At the DFT (r2SCAN) level, Hf-site Ti complexed with Hf-site Mg (Ti(Hf)–Mg(Hf)) in monoclinic HfO2 (charge 0, atom: Mg with 7 O at 2.03 to 2.40 Å, part of the defect) shows a Bader charge of Mg (ground state) of 1.71 e.